Simulation summary

r2SCAN predicts that MgIrZn (space group Imma) has a magnetic moment per atom of 0.00 Bohr magnetons per atom.
r2SCAN predicts that RbKHfO3 (space group C2/c) has a rubidium 4p occupation number per atom of 6.0, a centroid of the occupied Rb 4p PDOS (E_VBM = 0) of -9.97 eV, a potassium 3p occupation number per atom of 6.0, a centroid of the occupied K 3p PDOS (E_VBM = 0) of -11.59 eV, a hafnium 5d occupation number per atom of 1.9 and a centroid of the occupied Hf 5d PDOS (E_VBM = 0) of -2.14 eV.
r2SCAN gives SrCaIrO6 (space group P-31c) a minimum iridium–oxygen bond distance d_min of 1.87 Å, a minimum calcium–oxygen bond distance d_min of 2.30 Å and a minimum strontium–oxygen bond distance d_min of 2.51 Å.
HSE06 predicts that Tl2Cd2TeO6 (space group C2/m) has a calculated direct band gap of 2.54 eV, a calculated band gap with SOC of 2.08 eV and a calculated smallest same-k valence-to-conduction gap with SOC of 2.47 eV.